{"formula": "Ti4Ru5Al", "sg": "P4/mmm", "case": "(101) surface, 8.9 Å film", "xc": "vdW-DF3-opt1", "calculated band gap [eV]": 0.00}
{"formula": "TaNbO5", "sg": "Pmc21", "xc": "PBE0", "calculated band gap [eV]": 4.85}
{"formula": "Cr2Ta2C3", "sg": "C2/m", "case": "(110) facet, thickness t = 8.6 Å", "xc": "HISS", "work function [eV]": 3.18}
{"formula": "TaNbC2", "sg": "R3m", "xc": "PET-OMAD-S (machine-learned potential)", "shear modulus (Hill average) [GPa]": 183.7, "Young's modulus (Hill average) [GPa]": 455.8, "elastic constant C11 [GPa]": 515.5, "elastic constant C12 [GPa]": 140.4, "elastic constant C13 [GPa]": 184.5, "elastic constant C33 [GPa]": 601.6}
{"formula": "VPtGa", "sg": "Cmcm", "case": "neutral Pt on the Ga site (Pt_Ga), 24 atoms per supercell, pure elements as reference", "xc": "PBEsol", "remark": "doubtful", "formation energy [eV]": -0.39}
{"formula": "MgRuNiAl", "sg": "F-43m", "case": "(110) surface, 12.6 Å film", "xc": "optB86b-vdW", "calculated band gap [eV]": 0.00}
{"formula": "Hg2AsCl2", "sg": "C2/m", "case": "neutral As vacancy (site 2 of 2), 40-atom cell", "xc": "r2SCAN+D3(BJ)", "remark": "doubtful", "net spin moment of the cell [μB]": 0.977}
{"formula": "PdCr2Te4", "sg": "I41/amd", "case": "neutral Pd on the Te site (PdTe), 28 atoms per supercell, pure elements as reference", "xc": "HSE06", "remark": "doubtful: it includes the strain energy of another functional's geometry", "formation energy [eV]": 2.13}
{"formula": "Au5Ag4Ge", "sg": "P4/mmm", "case": "(110) surface, 8.2 Å film", "xc": "r2SCAN+rVV10", "remark": "doubtful: it includes the strain energy of another functional's geometry", "surface energy [J/m²]": 1.25}
{"formula": "Ni2PbPtO6", "sg": "R3", "case": "neutral interstitial Li (Li_i), supercell of 40 atoms", "xc": "PBEsol", "density of states within about 0.4 eV of the Fermi level [states/eV per atom]": 0.416, "spin polarisation near the Fermi level [%]": -19.16, "net spin moment of the cell [μB]": 0.363, "largest spin moment on one atom [μB]": 1.258}
{"formula": "PbSnSTe", "sg": "P-1", "xc": "r2SCAN", "lattice constant a [Å]": 4.370, "lattice constant b [Å]": 7.525, "lattice constant c [Å]": 7.580}
{"formula": "Ba2WO3F4", "sg": "Cc", "case": "As substituting for O (site 3 of 3), 1 in 12", "xc": "WC", "remark": "doubtful", "calculated widest gap near the Fermi level [eV]": 1.115}
{"formula": "Fr2WBr6", "sg": "Fm-3m", "case": "(111) facet, thickness t = 6.2 Å", "xc": "r2SCAN", "density of states within about 0.2 eV of the Fermi level [states/eV per atom]": 1.558}
{"formula": "BaZnS2O8", "sg": "P-3", "case": "neutral O-site vacancy (VO) (4-fold site), supercell of 36 atoms", "xc": "GW (G0W0 from r2SCAN)", "calculated widest gap near the Fermi level [eV]": 7.488, "calculated gap between filled and empty levels [eV]": 7.488}
{"formula": "Sr2AuBi", "case": "film, in (110) orientation,, approximately 8 Å thick, with As on the outermost Bi sites", "xc": "HSE06", "calculated band gap [eV]": 0.42}
{"formula": "MgBrAt", "sg": "C2/m", "case": "freestanding sheet, 1 layer thick", "xc": "PBEsol", "ionization potential [eV]": 5.77}